First-principles data

Q: What does DFT-r2SCAN give for Sn-119 Moessbauer spectrometry of Nb$_{14}$SnSb (space group Cmmm)?
A: The Sn isomer shift relative to CaSnO$_{3}$ or SnO$_{2}$ is 1.51 mm/s, the ΔE$_{Q}$(Sn) is 0.45 mm/s, the EFG V$_{zz}$ (Sn) is -4.92 ×10²¹ V/m² and the quadrupole asymmetry parameter for tin is 0.77.

Q: What does DFT-r2SCAN give for the 119Sn Mössbauer spectrum of Hf4InSnC2 (space group P-6m2)?
A: The Sn isomer shift relative to CaSnO$_{3}$ or SnO$_{2}$ is 2.02 mm/s, the ΔE$_{Q}$(Sn) is 2.43 mm/s, the EFG V$_{zz}$ (Sn) is -29.3 ×10²¹ V/m² and the quadrupole asymmetry parameter for tin is 0.00.

Q: What does DFT-r2SCAN give for the 119Sn Mössbauer spectrum of Ba2Pd6SnGe (space group C2/m)?
A: The Sn isomer shift relative to CaSnO$_{3}$ or SnO$_{2}$ is 1.68 mm/s, the ΔE$_{Q}$(Sn) is 1.51 mm/s, the EFG V$_{zz}$ (Sn) is -18.2 ×10²¹ V/m² and the quadrupole asymmetry parameter for tin is 0.08.

Task: estimate the DFT-r2SCAN result for Sn-119 Moessbauer spectrometry of SrPd$_{2}$InSn (space group P4/nmm).
Answer: Sn isomer shift relative to CaSnO$_{3}$ or SnO$_{2}$ 1.82 mm/s, ΔE$_{Q}$(Sn) 0.02 mm/s, EFG V$_{zz}$ (Sn) -0.29 ×10²¹ V/m² and quadrupole asymmetry parameter for tin 0.00